DFT results

Rb$_7$NaZn$_2$O$_6$ in P-1 by HSE06 -> calculated band gap 3.19 eV
Nb$_{13}$Pt$_3$ in Fm-3 by r²SCAN -> root-mean-square Fermi velocity 2.26 10⁵ m/s
HfSeS in P3m1, temperature: 600, doping: 21 by a relaxation time of 10 fs in r2SCAN with spin-orbit coupling -> peak power factor with electrons at 600 K for 10 fs 75.7 μW/(cm K²), peak power factor with holes at 600 K for 10 fs 22.3 μW/(cm K²)
Y$_2$B$_3$C$_5$ in Amm2 by isotropic Eliashberg theory in r2SCAN -> superconducting temperature by isotropic Eliashberg theory in r2SCAN 11.3 K
AuSiAs in R3m by r²SCAN -> density 7.33 g/cm³, cohesive energy 3.76 eV/atom
CsWO$_2$(AsO$_4$) in Fddd, temperature: 300 by GGA-PBEsol -> lattice thermal conductivity in its best direction at 300 K by the Boltzmann equation in PBEsol 0.95 W/(m K), mean lattice thermal conductivity with one isotope of each element at 300 K by the Boltzmann equation in PBEsol 0.78 W/(m K), share of the heat-carrying phonons' scattering that is by four-phonon collisions at 300 K by the Boltzmann equation in PBEsol 35 %, free path beyond which half of the heat is carried at 300 K by the Boltzmann equation in PBEsol 2.8 nm
PbLaO$_2$Cl in Cmcm, temperature: 300 by self-consistent phonons (a learned potential corrected by PBEsol, on DFT's structure as the potential relaxed it when warm) -> lowest static frequency in the superlattice at 300 K by SCPH in a potential corrected to PBEsol 9 cm⁻¹, static frequency of the softest mode that doubles the cell at 300 K by SCPH in a potential corrected to PBEsol 10 cm⁻¹, static frequency of the lowest optical mode at Γ at 300 K by SCPH in a potential corrected to PBEsol 74 cm⁻¹, anharmonicity σ at 300 K by SCPH in a potential corrected to PBEsol 0.25, volume at 300 K by SCPH in a potential corrected to PBEsol 20.02 Å³ per atom, vibrational free energy at 300 K by SCPH in a potential corrected to PBEsol -14.3 meV per atom
Pb2BrF3 in C2/m by r²SCAN -> volume 20.5 Å³/atom